Calculated properties

## AgPtZr<sub>4</sub> (space group #123), neutral antisite Pt on the Ag sublattice (Pt<sub>Ag</sub>), 24-atom supercell
WC results
mean density of states in a window of roughly ±0.4 eV centred on E<sub>F</sub>: 0.693 states/eV per atom

## Ca<sub>4</sub>Ir (space group #221), Co substituting for Ir (Co<sub>Ir</sub>), substituted fraction x = 1/8
HSE06 hybrid DFT results
mean density of states in a window of roughly ±0.4 eV centred on E<sub>F</sub>: 0.519 states/eV per atom

## AlSc<sub>2</sub>Si<sub>2</sub> (space group #12)
optB86b-vdW results
mean density of states in a window of roughly ±0.4 eV centred on E<sub>F</sub>: 0.476 states/eV per atom

## ordered Hf<sub>1.5</sub>Zr<sub>0.5</sub>BiAs (space group #156), Si substituting for As (Si<sub>As</sub>) (next to 6 Hf), substituted fraction x = 1/8
HSE06 hybrid DFT results
mean density of states in a window of roughly ±0.4 eV centred on E<sub>F</sub>: 0.283 states/eV per atom

## Al<sub>4</sub>C<sub>5</sub>Zr<sub>2</sub> (space group #166), In substituting for Al (In<sub>Al</sub>) (site 2 of 2), with 8.33% indium
LAK results
mean density of states in a window of roughly ±0.4 eV centred on E<sub>F</sub>: 0.139 states/eV per atom

## GeS<sub>3</sub>Sc<sub>6</sub>Se<sub>2</sub> (space group #12)
SOGGA11 results
mean density of states in a window of roughly ±0.4 eV centred on E<sub>F</sub>: 0.458 states/eV per atom

## Au<sub>2</sub>Nb (space group #191), Hf substituting for Nb (Hf<sub>Nb</sub>), substituted fraction x = 1/9
r2SCAN+D3(BJ) results
mean density of states in a window of roughly ±0.4 eV centred on E<sub>F</sub>: 0.325 states/eV per atom

## hexagonal PtSn, Au substituting for Sn (Au<sub>Sn</sub>), substituted fraction x = 1/16
HSEsol results
mean density of states in a window of roughly ±0.4 eV centred on E<sub>F</sub>: 0.302 states/eV per atom